Calculated properties

crystal, space group, system, method, remark, result
CuHg2GaTeS3, Cm, -, r2SCANh, -, calculated band gap 0.7 eV
Mo2S2SeTe, R3m, -, rVV10, -, B0 53 GPa
M-type gadolinium tantalate, C2/c, "(0 1 0)-oriented surface, 5.5 Å thick layer", HSE06, -, ionisation energy 8.0 eV
Pb5S3Te2, R-3m, "(0 1 0)-oriented surface, 8.7 Å thick layer", PBEsol, -, E_vac − E_CBM 3.6 eV
cadmium indate, I41/amd, "Co_Cd center, 1 of 4 replaced", DD-PBE0, -, calculated HOMO-LUMO energy gap ΔEHL 2.272 eV; net spin magnetisation per cell 3 Bohr magnetons; largest atomic spin magnetic moment 2.658 Bohr magnetons
NbW4, C2/m, "(1 1 0)-oriented surface, 12.7 Å thick layer", SCAN+rVV10, -, density of states within about 0.2 eV of the Fermi energy 0.619 states/eV per atom
ZnInPS, R3m, "Ga_Zn center, 1 of 7 replaced", r2SCAN, -, calculated widest band gap in the vicinity of the Fermi level 0.549 eV; calculated HOMO-LUMO energy gap ΔEHL 0.000 eV
Y2TiPt3Al4, P-4m2, "neutral Y_Pt center (5-fold site), vs. pure elements, 30 atoms/cell", optB88-vdW, doubtful: it includes the strain energy of another functional's geometry, formation energy 4.7 eV